tetragonal InCu<sub>8</sub> (No. 139) by DFT-PBEsol -> elastic constant C33 185.4 GPa, elastic constant C44 76.70 GPa, Poisson's ratio (Hill average) 0.355, longitudinal speed of sound in a polycrystal 4.790 km/s, transverse speed of sound in a polycrystal 2.271 km/s, elastic Debye temperature 329.1 K
monoclinic TlLa<sub>5</sub>Se<sub>3</sub>S (No. 8) by DFT-PBEsol -> computed band gap 0.00 eV
tetragonal Cu<sub>2</sub>Pd<sub>5</sub>Ti (No. 139) by HSE12 -> density of states within about 0.2 eV of the Fermi level 0.252 states/eV per atom
trigonal Pb<sub>6</sub>S<sub>2</sub>Se<sub>3</sub>Te (No. 156), neutral selenium antisite on the sulfur site (Se<sub>S</sub>) (site 1 of 2), pure-element reservoirs, 36-atom supercell by SCAN (remark: doubtful: it includes the strain energy of another functional's geometry) -> defect formation energy 0.01 eV